Au_ad on the Se-terminated surface of free-standing monolayer WSSe (Janus 2H) | r2SCAN+rVV10 | favoured charge state q for EF in the middle of the gap 0.00 e
reaction TaCp(CO)4(g) + 2 SiH3CH3(g) → TaSi2(s) + 7/3 CH3CCH(g) + 4 CO(g) + 23/6 H2(g) | rev-vdW-DF2 (remark: this method missed its lab check, putting depositions too far uphill) | E_elec(products) − E_elec(reactants) 7.03 eV | ΔG at 200 °C with each gas at 1 bar 1.75 eV | ΔG at 300 °C with each gas at 1 bar 0.78 eV | ΔG at 400 °C with each gas at 1 bar -0.19 eV
elementary step AlH3F* → AlH2F* + H* on the Al-terminated (110) surface of γ-TiAl | r2SCAN+rVV10//rev-vdW-DF2 (remark: this method puts whole depositions too far uphill; a bond is so stretched that an adsorbate may be little more than its pieces; the slab's lower magnetic state isn't used) | ΔE_rxn (species adsorbed separately) -0.18 eV
c-silicon, interstitial Ru atom (Ru_{i}) | HSE06 (remark: a lower state may be missing; less sure for a partly filled d or f shell; this method missed its lab check) | ε(+/0) − Ev 0.13 eV | Ec − ε(+/0) 1.01 eV [experiment: Si (Fd-3m): defect level above the valence band 0.26 eV (for Ru, donor, interstitial (uncertain)), defect level above the valence band 0.26 eV (single crystal, for Ru, donor, interstitial, DLTS)]
single Sb-for-Co substitution 0.2 Å under the mixed Al–Co termination of CoAl(110), optimized geometry has Sb off its nominal site | RPBE on rescaled rev-vdW-DF2 geometries (remark: the same calculation in rev-vdW-DF2 missed its lab check on pure metals) | reaction energy for substituting Sb for Co, consuming SbH3(g) and releasing 3/2 H2(g) and ferromagnetic Co(s) -1.14 eV | segregation energy relative to the equivalent site 4.1 Å below the surface (negative if this site is favored) -4.49 eV
substitutional N on the O site in amorphous Ga-Zn-O (Ga:Zn = 1:1), n-type limit (EF at the CBM), chemical potentials set by ½N2 and ½O2, original first shell of the O site: Ga at 1.80 Å, Zn at 1.85 and 1.96 Å | HSE06 (remark: a learned potential made the glass; not checked against measurements, and a related check on crystals missed; a single hole may be bound too weakly; one site in one model) | formation energy in charge state 0 4.63 eV
amorphous HfO2/monolayer MoS2 stack, O atom (bonded to 1 H at 1.01 Å and 3 Hf at 2.23 to 2.28 Å; bonded to the added H; 3.7 Å into the amorphous HfO2 from the interface) at interstitial H (charge +1; 3.7 Å into the amorphous HfO2 from the interface) in a stack | r2SCAN ΔSCF on HSE06+D3(BJ) geometries (remark: atoms' shifts narrowly missed their lab check; one small model of the interface) | change in the same atom's O 1s binding energy on introducing the defect 1.76 eV
isolated Ir adatom at the A-type step (square microfacet) of Cu(111) | r2SCAN+rVV10 (remark: the adatom is metastable, as it's lower once it enters or rearranges the surface) | distance to the nearest Cu atom at the step's foot 2.42 Å | q_Bader at the step foot -0.52 e | magnitude of the Hirshfeld spin moment at the step's foot 0.00 Bohr magnetons
magnesium- and titanium-codoped wurtzite GaN, with 4.17% and 4.17% of cation sites occupied, respectively, zero pressure, single Ga44Mg2Ti2N48 SQS realization, lowest switching path found with all atoms free to move independently, 48 f.u. | HSE06 on r2SCAN+rVV10 geometries (remark: not checked against measurements) | barrier height for polarization switching 103.4 meV per formula unit
bare TiN(100) surface, reaction [C6H6N]* + Mo(NMe2)4 → NMe2* + [C6H6N]Mo(NMe2)3 (Mo(NMe2)4 = tetrakis(dimethylamido)molybdenum) at a full inhibitor layer of aniline (bound by aniline → C6H6N* + ½ H2; 4.5 per nm²), 1.78 nm² supercell, gas pressure 10 Pa | transition-state theory on r2SCAN+rVV10 (remark: not checked against measurements; from a constrained structure, not a true saddle; its electronic state is in doubt; the final products' energy is unknown; with estimated vibrations) | log10 of the net turnover frequency in s⁻¹ at 150 °C, neglecting competing reactions -48.5 | log10 of the net turnover frequency in s⁻¹ at 250 °C, neglecting competing reactions -40.5 | log10 of the net turnover frequency in s⁻¹ at 350 °C, neglecting competing reactions -35.1
amorphous In-Ga-Zn oxide (In:Ga:Zn = 1:2:1), Ga atom (bonded to 4 O; 3.43 Å from the defect) at interstitial H (charge -1; as H on metal; nearest metals In at 1.8 Å, In at 2.6 Å, In at 3.2 Å, In at 3.4 Å and Ga at 3.4 Å) | LAK on r2SCAN geometries (remark: such values missed their lab check; a learned potential made the glass; usually not the lowest form at this charge) | ⁷¹Ga quadrupole coupling C_Q (eQV_zz/h) -13.9 MHz
amorphous InGaZnO4 with a low mass density of 5.53 g cm⁻³, Zn atom (bonded to 5 O; 2.50 Å from the defect) at an O vacancy (charge +2; the missing O was bonded to 2 In and 2 Zn; nearest metals In at 2.0 Å, Zn at 2.5 Å, In at 2.6 Å, Zn at 3.1 Å and Zn at 3.3 Å) | r2SCAN (remark: not checked against measurements; a learned potential made the glass; includes a lasting rearrangement of the glass; without the cell's charged background, about 0.2 eV higher per unit of positive charge; with the core hole its sign may differ) | initial-state contribution to the Zn 1s binding energy shift from the average over Zn atoms in the defect-free film -0.22 eV | initial-state Zn 1s core-level binding energy shift relative to the same atom in the defect-free structure 0.05 eV
the reaction 6 TiAl(s) + Ti(CH3)Cl3(g) → 3 TiAl2(s) + 3/2 TiCl2(s) + 3/2 TiH2(s) + TiC(s) | rev-vdW-DF2 (remark: this method missed its lab check, putting depositions too far uphill) | E_elec(products) − E_elec(reactants) -4.49 eV | ΔG at 200 °C with each gas at 1 bar -3.13 eV | ΔG at 300 °C with each gas at 1 bar -2.83 eV | ΔG at 400 °C with each gas at 1 bar -2.53 eV
gas-phase dissociation AlCl2(NHMe)⁻ → AlCl2⁻ + NHMe | ωB97M-V//ωB97X-D3(BJ) (remark: not checked against measurements) | E_diss at 0 K 2.42 eV
gas-phase reaction Rh(EtCp)(C2H4)2 + H2 → RhH(C2H4)2 + EtCpH | ωB97M-V//PBE0-D3(BJ) (remark: not checked against measurements) | heat of reaction at 298 K (ΔH, negative if exothermic) 170.0 kJ mol⁻¹ | reaction Gibbs free energy at 298 K and 1 bar 145 kJ mol⁻¹ | reaction Gibbs free energy at 500 K and 1 bar 129 kJ mol⁻¹ | reaction Gibbs free energy at 700 K and 1 bar 113 kJ mol⁻¹
interstitial O segregated to the tetragonal MoSi2(110)/TiN(111) interface with Ti termination of the TiN, one solute atom per 0.71 nm², with TiN strained 0.9% and 0.6% to fit a 4:9 surface-cell match at 0.1° rotation | RPBE (remark: not checked against measurements; an idealized interface, with no sites tried inside the TiN) | ground-state-site segregation energy from an interstitial site in bulk MoSi2 (negative if energetically favourable) -3.52 eV
Ca-substituted perovskite BaTiO3 (2 Ca on Ba sites per 8 formula units), disorder modeled by one quasirandom supercell at zero stress | LDA (remark: not checked against measurements; the perovskite cell's tilts and polarity may come from its cation order) | ΔEf w.r.t. 0.75 BaTiO3 + 0.25 CaTiO3 (both perovskite) 111.6 meV per formula unit
reaction Co(acac)3* + H* → Co(acac)2* + Hacac* on Co/Si-terminated CoSi(100), Hacac: acetylacetone (enol), acac: acetylacetonate | optB88-vdW//rev-vdW-DF2 (remark: this method puts whole depositions too far uphill) | ΔE_rxn (species adsorbed separately) -1.31 eV
Rb–Sn pair (neutral atoms, isolated), lowest-lying state found, unrestricted orbitals | scalar-relativistic r2SCAN | ⟨S²⟩ at 0.7 Å 3.76 | ⟨S²⟩ at 0.8 Å 0.77 | ⟨S²⟩ at 0.9 Å 0.76 | ⟨S²⟩ at 1 Å 0.76 | ⟨S²⟩ at 1.1 Å 0.76 | ⟨S²⟩ at 1.2 Å 0.76
wurtzite AlN in P63mc, Sc on Al's site, in its lowest form at each charge | HSE06 (remark: not checked against measurements) | minimum principal component of the elastic dipole tensor for q = 0 (positive = expansive) 6.5 eV | median of the three elastic dipole tensor eigenvalues for the defect with charge 0 (positive when the crystal tends to expand) 10.9 eV | maximum eigenvalue of the elastic dipole tensor Pij for q = 0 (positive = expansive) 10.9 eV
MeSO3H adsorbed on α-cristobalite SiO2(101) with 2.4 OSiMe3 and 2.4 OH per nm², adsorbed as the whole molecule, 0.61 per square nanometre | RPBE-D3//r2SCAN+rVV10 (remark: not checked against measurements; distant slab atoms move, so it may depend on the cell's size; one of several forms of this termination) | adsorption energy (negative if bound) -0.67 eV
wurtzite GaN, (0001) film at -2% biaxial strain, uniform polarization reversal through the layered hexagonal structure | r2SCAN+rVV10 | Ps along c (ΔP/2) 142.6 μC/cm2 | mean anion travel with respect to the cation sublattice 1.343 Å | effective charge per anion over the polarisation reversal path -2.91 e
MoCp(CO)2(NO) adsorbed on Mo(111) | rev-vdW-DF2 (remark: this method missed its lab check on binding energies) | harmonic free energy of adsorption at 10 Pa and 200 °C -3.98 eV | harmonic free energy of adsorption at 10 Pa and 300 °C -3.64 eV | harmonic free energy of adsorption at 10 Pa and 400 °C -3.31 eV
electron-impact fragmentation of CF3I gas into the cation CF3⁺ and the atomic anion I⁻ | CCSD(T)//ωB97X-D3(BJ) (remark: not checked against measurements) | thermochemical onset at 0 K 8.34 eV